Simulation summary

Crystal, System, Theory, DOS within ~0.2 eV of EF [states/eV per atom], Average vF [10⁵ m/s]
α-MoB2, at 20 gigapascals, DFT-LDA, 0.452, 6.954